First-principles data

Calculations on helium trapped by the tantalum vacancy in TaC (Fm-3m) (He next to 6 C) with r2SCAN yield a Bader charge of He of -0.07 e and a Bader volume of He of 5.0 Å³.
With PBEsol on HSE06 geometries, we obtain for the Al_Y-H_i complex in cubic Y2O3 (Ia-3) (charge +2, spin 1/2, on the Y site with 6 O at a mean 2.28 Å, about C1 symmetry, nucleus: H with 1 O at 0.98 Å and 2 Y at 2.74 Å, part of the defect, 3.6 Å from the atom with the most spin) an isotropic ¹H hyperfine coupling a of -0.26 MHz, an axial ¹H hyperfine coupling b (A∥ = a + 2b) of 1.17 MHz and a net spin on the atom (in its Voronoi cell) of 0.000 electrons.
With B2GP-PLYP-D3(BJ)//ωB97X-D3(BJ), we obtain for the gas-phase dissociative ionization e⁻ + W(vtms)(CO)4 → W(CO)4⁺ + SiMe3(vinyl) + 2 e⁻ (vtms: vinyltrimethylsilane) (remark: not checked against measurements) a thermochemical threshold energy at 0 K of 10.55 eV.
With r2SCAN, we obtain for Gd-substituted Pbca HfO2 (antipolar orthorhombic), Gd/(all cations) = 12.5%, compensating O vacancy site fraction = 3.12% (clamped to the polar phase's (111) plane at -2% biaxial strain, in its own lowest orientation, one quasi-random Hf28Gd4O62 cell) (remark: not checked against measurements) an energy relative to the polar Pca21 film of 4.1 meV per formula unit.
Calculations on gaseous Mn2(C8H20O4Sb)4 (from the crystal with space group P-1, 1 formula unit per primitive cell) with r²SCAN on an unrelaxed geometry taken from a crystal yield an energy of the S = 5 state relative to the broken-symmetry S = 0 state of 0.0 kJ/mol, an energy of the S = 4 state relative to the broken-symmetry S = 0 state of 171 kJ/mol, an energy of the broken-symmetry S = 2 state relative to the broken-symmetry S = 0 state of 210.0 kJ/mol, an energy of the S = 3 state relative to the broken-symmetry S = 0 state of 344 kJ/mol, an energy of the S = 1 state relative to the broken-symmetry S = 0 state of 423 kJ/mol and an energy of the S = 0 state relative to the broken-symmetry S = 0 state of 702 kJ/mol.
With detailed balance with unit sticking on r²SCAN+rVV10//rev-vdW-DF2, we obtain for AlCl adsorbed on Al/Cu-terminated η2-CuAl(001) (axes b < c < a) (remark: the same calculation in rev-vdW-DF2 missed its lab check on binding energies) a log10 of the desorption rate constant in s⁻¹ (200 °C) of -6.1, a log10 of the desorption rate constant in s⁻¹ (300 °C) of -2.3 and a log10 of the desorption rate constant in s⁻¹ (400 °C) of 0.4.
With r²SCAN+rVV10, we obtain for the reaction Ti(NMe2)4 → Ti(NMe2)3* + NMe2* (dissociative adsorption) on clean Ge(100)-p(2×2) with buckled dimers (1.28 nm² cell) (remark: this method missed its lab check on barriers; a higher saddle may lie on the way; the saddle covers only a later part of the step; the saddle covers only part of the step) a reverse barrier of 0.45 eV.
With r²SCAN with a full core hole, we obtain for an O atom (neighbours Zn at 1.89 Å (which has 4 O), Zn at 1.95 Å (4 O), Zn at 1.98 Å (4 O), Zn at 2.05 Å (4 O); 3.9 Å from the defect) at an O vacancy (charge +2; the missing O was bonded to 2 In and 2 Zn; nearest metals In at 2.2 Å, Zn at 2.2 Å, In at 2.4 Å, Zn at 2.5 Å and Zn at 3.2 Å) in a-InZnO (In:Zn = 1:5) (1 eV broadening, energy scale calibrated to ZnO's measured peak) (remark: not checked against measurements; a learned potential made the glass; the structure isn't a minimum in HSE06) a peak cross-section of the O K-edge absorption (1st of 2 peaks) of 1.17 Mb and a peak cross-section of the O K-edge absorption (2nd of 2 peaks) of 0.41 Mb.